First-principles data

| Compound | Symmetry | Theory | Remark | Electron effective mass [mₑ] |
|---|---|---|---|---|
| Pt2Si2S5O | #8 | HSE06 hybrid DFT | - | 0.51 |
| ZnIn2SSe3 | #1 | DFT (PBEsol) | - | 0.12 |
| CsZnTlCl4 | I4mm | rMS-RPBEl | - | 0.90 |
| MgSnPAs | #9 | TASK | - | 0.21 |
| Cd3Zn2Se3STe | #8 | r2SCAN meta-GGA | - | 0.11 |
| CsOsF6 | #166 | DFT (PBEsol) | doubtful | 5.24 |
| Pb4HgS3Se2 | R3m | DFT (PBEsol) | doubtful | 0.14 |
| LaGaF6 | #148 | AM05 | doubtful | 8.36 |